| compound | space group | system | functional | remark | result |
|---|---|---|---|---|---|
| OH-terminated amorphous SiO2 (4.1 OH nm⁻²) | - | reaction (O)2Zr(C5H5)(NMe2)* + H2O → (O)2Zr(C5H5)(OH)* + HNMe2 (co-reactant's ligand exchange; following O-H* + ZrCp(NMe2)3 → O-Zr(C5H5)(NMe2)2* + HNMe2 and then O-H* + O-Zr(C5H5)(NMe2)2* → (O)2Zr(C5H5)(NMe2)* + HNMe2; the grafted Zr is bonded to two O of the surface), 1.45 nm² cell | r2SCAN+rVV10 | this method missed its lab check on barriers; a higher saddle may lie on the way; one patch of a glass that a learned potential made; the reference surface relaxed to a lower form | activation barrier (from the adsorbed state) 0.57 eV; transition-state energy (relative to the separated reactants) -0.12 eV; reverse barrier (from the adsorbed products) 0.94 eV; overall barrier (largest rise from any state to a later one, desorption included) 0.74 eV |
| interstitial H near the interfaces of the Hf0.5Zr0.5O2/SiO2/Si(001) structure | - | 0.7 Å into the amorphous SiO2 from interface 2, the first interface of SiO2 with Hf0.5Zr0.5O2, bonded to 1 O at charge +1, bonded to 1 Hf + 1 Zr at charge -1, Fermi level at the VBM of Si, against H2 molecules | r²SCAN | one site in one model; not checked against measurements | formation energy (charge +1) 0.11 eV |
| surface reaction SiHI2(a) → SiI2(a) + H(a) on the Si termination of HfSi(210) (unit cell axes b < c < a) | - | - | optB88-vdW//rev-vdW-DF2 | the same calculation in rev-vdW-DF2 missed its lab check; an adsorbate has partly split | activation barrier from the adsorbed reactant 0.54 eV |
| Si-Si bond breaking by HF in the presence of H3O⁺ in water for silicon modeled as a Si(SiH3)2F-SiH3 cluster | - | 3 further explicit waters, etchant at 1 mol/L, its parts already together, associative path | LC-ωPBE-D3(BJ)/SMD//B3LYP-D4 | this method missed its lab check; the change with temperature is unreliable | log10 of the Eyring rate per bond in s⁻¹ (80 °C, 1 mol/L of preassociated etchant) -10.6 |
| ZnS | F-43m | P on S's site at the S core of the 30° Shockley partial, Burgers vector 1/6⟨112⟩, line along ⟨110⟩, glide plane (111), core structure: glide set, unreconstructed, one defect per 15.2 Å of line | HSE06 on r2SCAN geometries | not checked against measurements; includes the potential of a charged line, which depends on the cell | transition level above the bulk valence band (+1/-1, at the core) 2.43 eV |
| S adsorbed on clean Si(100)-p(2×2) with tilted dimers, 1.7 atoms/nm² | - | 1.18 nm² cell | r2SCAN+rVV10 | - | number of broken back bonds in the cell 0 |
| W | Im-3m | K in solid solution | r²SCAN | this method missed its lab check on differences between solutes | equilibrium activation energy of diffusion by vacancies, from its most stable site 4.72 eV |
| 3C-SiC | - | complex of antisite C on the Si sublattice and P at the Si position, 3C polytype, charge +1, Cs symmetry | r²SCAN | - | mean distance from C to 4 C neighbours (for the defect's C) 1.686 Å; mean distance from P to 4 C neighbours (for the defect's P) 1.838 Å; net spin moment 0 μB |
| reaction AlH(CH3)2(g) → 1/4 Al4C3(s) + H2(g) + 5/4 CH4(g) | - | - | rev-vdW-DF2 | this method missed its lab check, putting depositions too far uphill | electronic reaction energy -1.36 eV; reaction free energy with each gas at 1 bar (200 °C) -1.75 eV; reaction free energy with each gas at 1 bar (300 °C) -1.82 eV; reaction free energy with each gas at 1 bar (400 °C) -1.89 eV |
| baddeleyite-type HfO2 | - | complex of Sr at the Hf position and Ti at the Hf position, charge -1, spin 1/2, about C1 symmetry, nucleus: O with 3 Hf at 2.05 to 2.12 Å, 2.68 Å from the atom with the most spin | DD-PBE0 on HSE06 geometries | this charge is never the stable one; the sign means little, as η is near 1 | quadrupole coupling eQVzz/h of ¹⁷O 0.65 MHz |
| C | Fd-3m | interstitial H at the intrinsic stacking fault on (111), charge +1 | r2SCAN (VASP) | a relaxation didn't converge | Bader charge of H (on the lowest site in the fault) -0.1 e; shortest H-C distance (on the lowest site in the fault) 1.132 Å; Bader charge of H (far from the fault) -0.1 e; shortest H-C distance (far from the fault) 1.131 Å |
| Pd-doped Rh(110) (one substitutional dopant, site 1.2 Å below the surface) | - | - | rev-vdW-DF2 | this method missed its lab check on pure metals | substitution energy (Pd taken from solid Pd, Rh returned to solid Rh) 0.20 eV; segregation energy (from the like site 5.2 Å deep, negative if this site is favored) -0.09 eV |